Computed values

Q: What does PET-OMAD-S (machine-learned potential) give for Zr replacing Nb (ZrNb) in Nb2Ge (space group I4/mcm) (on 1 of 16 sublattice sites)?
A: The substitution energy is -0.5 eV.

Task: estimate the HSE06 result for the (111) surface of Rb2ZrBr6 (space group Fm-3m) (12.3 Å film).
Answer: electron affinity 3.1 eV

Q: What does PET-OMAD-S (machine-learned potential) give for Zn replacing Ga (ZnGa) in Ga3Pd2Ca (space group P6/mmm) (on 1 of 18 sublattice sites)?
A: The substitution energy is 0.2 eV.

Task: estimate the PBEsol result for a neutral N vacancy (site 3 of 4) in ScAlN2 (space group P2/m) (32-atom cell).
Answer: calculated gap between filled and empty levels 0.000 eV